{"compound": "CsAu3S2", "space_group": "P-3m1", "system": "electrons", "method": "r²SCAN+SOC", "S at carrier concentration 1e+18 cm⁻³ and T = 300 K [uV/K]": -400, "S at carrier concentration 1e+19 cm⁻³ and T = 300 K [uV/K]": -228, "S at carrier concentration 1e+20 cm⁻³ and T = 300 K [uV/K]": -120, "S at carrier concentration 1e+21 cm⁻³ and T = 300 K [uV/K]": -56}
{"compound": "gadolinium yttrium oxide GdY3O6", "space_group": "No. 5", "method": "r2SCAN", "rms displacement of Gd along the a axis at 298 K [Å]": 0.062, "rms vibrational amplitude of Gd in the b direction at 298 K [Å]": 0.062, "root mean square atomic displacement (Gd, ∥ c, 298 K) [Å]": 0.062, "rms displacement of Y along the a axis at 298 K [Å]": 0.063, "rms vibrational amplitude of Y in the b direction at 298 K [Å]": 0.063, "root mean square atomic displacement (Y, ∥ c, 298 K) [Å]": 0.063}
{"compound": "Sr3CaMn2O5S2", "space_group": "No. 119", "system": "at 600 K", "method": "r2SCAN", "median group velocity vg of the heat carriers in the direction of maximum thermal conductivity [km/s]": 2.2, "median heat-carrier lifetime in the most thermally conductive direction [ps]": 1.9}
{"compound": "Zn2AlO2N", "space_group": "No. 36", "method": "r2SCAN", "calculated band gap Eg [eV]": 2.30}
{"compound": "SiNF", "space_group": "No. 31", "method": "r²SCAN+rVV10", "calculated Eg^dir [eV]": 5.93}
{"compound": "RbMgBO3", "space_group": "No. 198", "system": "mobile electrons", "method": "HSE06+SOC", "S at carrier concentration 1e+18 cm⁻³ and T = 600 K [uV/K]": -494, "S at carrier concentration 1e+19 cm⁻³ and T = 600 K [uV/K]": -299, "S at carrier concentration 1e+20 cm⁻³ and T = 600 K [uV/K]": -125}
{"compound": "barium tin fluoride BaSnF6", "space_group": "No. 148", "method": "r2SCAN", "lattice vibrational free energy at 50 K [meV/atom]": 47, "lattice vibrational free energy at 100 K [meV/atom]": 44, "lattice vibrational free energy at 200 K [meV/atom]": 29, "lattice vibrational free energy at 298 K [meV/atom]": 5, "lattice vibrational free energy at 600 K [meV/atom]": -109, "lattice vibrational free energy at 1000 K [meV/atom]": -318}
{"compound": "Ca3SbP", "space_group": "No. 62", "method": "r²SCAN+rVV10", "average second-order on-site IFC of Ca atoms [N/m]": 72, "average second-order on-site IFC of Sb atoms [N/m]": 66, "average second-order on-site IFC of P atoms [N/m]": 119}
{"compound": "cubic perovskite CsCaBr3", "space_group": "Pm-3m", "system": "electrons", "method": "r²SCAN+SOC", "S at carrier concentration 1e+18 cm⁻³ and T = 600 K [uV/K]": -676, "S at carrier concentration 1e+19 cm⁻³ and T = 600 K [uV/K]": -478, "S at carrier concentration 1e+20 cm⁻³ and T = 600 K [uV/K]": -284, "S at carrier concentration 1e+21 cm⁻³ and T = 600 K [uV/K]": -116}
{"compound": "AgNO3", "space_group": "R3c", "method": "r2SCAN", "remark": "signs depend on the cell's orientation", "r13^ion [pm/V]": 10.2, "r33^ion [pm/V]": 5.50, "r51^ion [pm/V]": 0.24, "r22^ion [pm/V]": -0.53}
{"compound": "MgGeN2", "space_group": "No. 122", "experiment": "MgGeN2 (Pna21): density 4.41 g/cm³ (X-ray density, X-ray powder diffraction)", "method": "r2SCAN", "distance to the convex hull [meV/atom]": 27, "E_coh per atom [eV/atom]": 4.50, "ρ_calc [g cm⁻³]": 4.43}
{"compound": "CoSb2O4", "space_group": "No. 84", "method": "r²SCAN+U", "total magnetic moment per atom [μB/atom]": 0.00}